DFT results

Calculations on Ru2Pu (P6_3/mmc) with DFT-PBEsol yield a net magnetic moment of 1.37 μB per atom.

With rVV10, we obtain for CoNbSe2 (P-4m2) (+3.6% biaxial strain in the (001) plane, other dimensions held) a net magnetic moment of 0.11 μB per atom.

With DFT-PBEsol, we obtain for Pt2NiCu (P-1) (remark: doubtful) a net magnetic moment of 0.19 μB per atom.

Calculations on CuAgNiCo (Pmm2) with DFT-HSE06 yield a net magnetic moment of 0.69 μB per atom.